Calculated properties

Task: estimate the PBE0-D3(BJ)//ωB97X-D3(BJ) result for ion-pair production in the gas phase (e + MoO2F2 → MoO2F⁺ + F⁻ + e) (remark: not checked against measurements).
Answer: thermochemical threshold energy at 0 K 11.92 eV

Q: What does PBE0-D3(BJ)//ωB97X-D3(BJ) give for the gas-phase dissociative electron attachment e⁻ + dmamp → (CH3)2NCH2C(O)CH3 + CH3⁻ (parent molecule: 1-dimethylamino-2-methyl-2-propoxyl radical) (remark: not checked against measurements)?
A: The thermochemical threshold energy at 0 K is 0.42 eV.

Q: What does B2GP-PLYP-D3(BJ)//ωB97X-D3(BJ) give for CFI⁺ formation from gas-phase CFBrI (e⁻ + CFBrI → CFI⁺ + Br + 2e⁻) (remark: not checked against measurements)?
A: The thermochemical threshold energy at 0 K is 11.29 eV.

Task: estimate the B2GP-PLYP-D3(BJ)//ωB97X-D3(BJ) result for the gas-phase dissociative ionization e⁻ + InMe(NEt2) → InMe + NEt2⁺ (rearranged) + 2 e⁻ (remark: not checked against measurements).
Answer: thermochemical threshold energy at 0 K 6.14 eV

Task: estimate the PBE0-D3(BJ)//ωB97X-D3(BJ) result for the gas-phase dissociative ionization e⁻ + BH3(PMe3) → BH3 + PMe3⁺ + 2 e⁻ (remark: not checked against measurements).
Answer: thermochemical threshold energy at 0 K 9.45 eV

Task: estimate the PBE0-D3(BJ)//ωB97X-D3(BJ) result for the InFBr + Br⁻ channel of DEA to gaseous InFBr2 (remark: not checked against measurements).
Answer: thermochemical threshold energy at 0 K -0.17 eV

Task: estimate the B2GP-PLYP-D3(BJ)//ωB97X-D3(BJ) result for ion-pair production in the gas phase (e + ZrHCl2 → ZrCl2⁺ + H⁻ + e) (remark: not checked against measurements).
Answer: thermochemical threshold energy at 0 K 9.74 eV

Task: estimate the PBE0-D3(BJ)//ωB97X-D3(BJ) result for the gas-phase dissociative electron attachment e⁻ + APTES → Si(OEt)3⁻ + NH2CH2CH2CH2 (parent molecule: (3-aminopropyl)triethoxysilane) (remark: not checked against measurements).
Answer: thermochemical threshold energy at 0 K 2.52 eV

Task: estimate the PBE0-D3(BJ)//ωB97X-D3(BJ) result for the gas-phase dissociative electron attachment e⁻ + B(OiPr)3 → B(OiPr)2⁻ + OiPr (remark: not checked against measurements).
Answer: thermochemical threshold energy at 0 K 5.24 eV

Task: estimate the ωB97M-V//ωB97X-D3(BJ) result for the gas-phase reaction e + TaO(OH)3 → Ta(OH)3 + O⁺ + 2e (remark: not checked against measurements).
Answer: thermochemical threshold energy at 0 K 21.69 eV

Q: What does r²SCAN-D4//ωB97X-D3(BJ) give for the gas-phase DEA channel As(SH)3 + e⁻ → As(SH)2⁻ + SH (remark: not checked against measurements)?
A: The thermochemical threshold energy at 0 K is 0.71 eV.

Task: estimate the ωB97M-V//ωB97X-D3(BJ) result for the dissociative attachment of a free electron to CF3CHFCHF2 (gas phase, products CHF2CHCF3⁻ and F) (parent molecule: 1,1,1,2,3,3-hexafluoropropane) (remark: not checked against measurements).
Answer: thermochemical threshold energy at 0 K 2.26 eV

Task: estimate the ωB97M-V//ωB97X-D3(BJ) result for the gas-phase dissociative electron attachment e⁻ + Mg(EtCp)2 → Mg(EtCp)⁻ + EtCp (remark: not checked against measurements).
Answer: thermochemical threshold energy at 0 K 2.38 eV

Q: What does PBE0-D3(BJ)//ωB97X-D3(BJ) give for the gas-phase dissociative ionization e⁻ + AlCl(NMe3) → AlCl⁺ + NMe3 + 2 e⁻ (remark: not checked against measurements)?
A: The thermochemical threshold energy at 0 K is 9.79 eV.

Q: What does r²SCAN-D4//ωB97X-D3(BJ) give for the gas-phase dissociative electron attachment e⁻ + SiH(NHtBu)2 → Si(NHtBu)2 + H⁻ (remark: not checked against measurements)?
A: The thermochemical threshold energy at 0 K is 1.22 eV.

Q: What does ωB97M-V//ωB97X-D3(BJ) give for the dissociative attachment of a free electron to Nb(SiH3)F4 (gas phase, products Nb(SiH3)F3⁻ and F) (remark: not checked against measurements)?
A: The thermochemical threshold energy at 0 K is 3.39 eV.

Q: What does PBE0-D3(BJ)//ωB97X-D3(BJ) give for the SiHFBr + I⁻ channel of DEA to gaseous SiHFBrI (remark: not checked against measurements)?
A: The thermochemical threshold energy at 0 K is 0.21 eV.

Q: What does r²SCAN-D4//ωB97X-D3(BJ) give for the gas-phase dissociative ionization e⁻ + Si(vinyl)F2 → Si(vinyl)F + F⁺ + 2 e⁻ (remark: not checked against measurements)?
A: The thermochemical threshold energy at 0 K is 22.84 eV.

Task: estimate the CCSD(T)//ωB97X-D3(BJ) result for the gas-phase dissociative ionization e⁻ + Ga(vinyl) → Ga + C2H3⁺ + 2 e⁻ (remark: not checked against measurements).
Answer: thermochemical threshold energy at 0 K 11.67 eV

Task: estimate the CCSD(T)//ωB97X-D3(BJ) result for SeCl2⁺ formation from gas-phase SeCl3 (e⁻ + SeCl3 → SeCl2⁺ + Cl + 2e⁻) (remark: not checked against measurements).
Answer: thermochemical threshold energy at 0 K 10.24 eV

Task: estimate the CCSD(T)//ωB97X-D3(BJ) result for the gas-phase dissociative ionization e⁻ + PH(NH2) → PH⁺ + NH2 + 2 e⁻ (remark: not checked against measurements; a structure keeps a stray imaginary mode).
Answer: thermochemical threshold energy at 0 K 13.35 eV

Q: What does ωB97M-V//ωB97X-D3(BJ) give for the gas-phase dissociative ionization e⁻ + NbCl4(NHMe) → NbCl4 + NHMe⁺ (rearranged) + 2 e⁻ (remark: not checked against measurements)?
A: The thermochemical threshold energy at 0 K is 8.45 eV.

Task: estimate the r²SCAN-D4//ωB97X-D3(BJ) result for the gas-phase ion-pair formation e⁻ + WCl5(NCMe) → WCl4(NCMe)⁺ + Cl⁻ + e⁻ (NCMe: acetonitrile) (remark: not checked against measurements).
Answer: thermochemical threshold energy at 0 K 6.38 eV

Task: estimate the PBE0-D3(BJ)//ωB97X-D3(BJ) result for the dissociative attachment of a free electron to CoHF2 (gas phase, products CoF2⁻ and H) (remark: not checked against measurements).
Answer: thermochemical threshold energy at 0 K -0.66 eV

Task: estimate the B2GP-PLYP-D3(BJ)//ωB97X-D3(BJ) result for the gas-phase ion-pair formation e⁻ + CH2=NH → H2CN⁺ (rearranged) + H⁻ + e⁻ (parent molecule: methanimine) (remark: not checked against measurements).
Answer: thermochemical threshold energy at 0 K 10.47 eV

Q: What does ωB97M-V//ωB97X-D3(BJ) give for the gas-phase dissociative electron attachment e⁻ + SiCl3(OMe) → SiCl3⁻ + OCH3 (remark: not checked against measurements)?
A: The thermochemical threshold energy at 0 K is 2.00 eV.

Task: estimate the B2GP-PLYP-D3(BJ)//ωB97X-D3(BJ) result for the gas-phase dissociative electron attachment e⁻ + B(NMe3) → B⁻ + NMe3 (remark: not checked against measurements).
Answer: thermochemical threshold energy at 0 K 0.68 eV

Task: estimate the B2GP-PLYP-D3(BJ)//ωB97X-D3(BJ) result for the gas-phase EI fragmentation Al(PH3) + e⁻ → [PH3]⁺ + Al + 2e⁻ (remark: not checked against measurements).
Answer: thermochemical threshold energy at 0 K 9.99 eV

Task: estimate the r²SCAN-D4//ωB97X-D3(BJ) result for ion-pair production in the gas phase (e + TaCl4(OSiH3) → TaCl4⁺ + SiH3O⁻ + e) (remark: not checked against measurements).
Answer: thermochemical threshold energy at 0 K 8.60 eV

Q: What does B2GP-PLYP-D3(BJ)//ωB97X-D3(BJ) give for the gas-phase dissociative electron attachment e⁻ + Hnacnac → CH3NC(CH3)CHC(CH3)NH + CH3⁻ (parent molecule: N,N'-dimethyl-2,4-pentanediimine (enamine)) (remark: not checked against measurements; spin-contaminated)?
A: The thermochemical threshold energy at 0 K is 3.24 eV.

Q: What does ωB97M-V//ωB97X-D3(BJ) give for the reaction SeCl(g) + e⁻ → Se⁺(g) + Cl⁻(g) + e⁻ (remark: not checked against measurements)?
A: The thermochemical threshold energy at 0 K is 8.85 eV.

Q: What does ωB97M-V//ωB97X-D3(BJ) give for the gas-phase dissociative ionization e⁻ + Ti(OtBu)2 → Ti(OtBu) + OtBu⁺ (rearranged) + 2 e⁻ (remark: not checked against measurements; a ground state's spin is unsure)?
A: The thermochemical threshold energy at 0 K is 10.77 eV.